- CSi2Ge3 (Imm2): PET-OMAD-S (machine-learned potential) formation energy 0.28 eV per atom
- Cd2Hg3Te5 (R3m): rev-vdW-DF2 (remark: doubtful: it includes the strain energy of another functional's geometry) formation energy -0.20 eV per atom
- Be2Al2Si2P3N3 (P1): PET-OMat-S+D3(BJ) (machine-learned potential) formation energy -0.68 eV per atom
- W6MoRh (Cmmm): HSE06 formation energy 0.11 eV per atom
- BaPt3Si2 (P6/mmm): LAK (remark: doubtful: it includes the strain energy of another functional's geometry) formation energy -0.77 eV per atom
- Al4S4IClBr2 (P1): r²SCAN+D4 (remark: doubtful: it includes the strain energy of another functional's geometry) formation energy -1.35 eV per atom
- Ta3Ti2CN4 (P3m1): HSE06 (remark: doubtful: it includes the strain energy of another functional's geometry) formation energy -1.16 eV per atom
- InAl5As4Bi2 (P3m1): LDA (remark: doubtful: it includes the strain energy of another functional's geometry) formation energy -0.21 eV per atom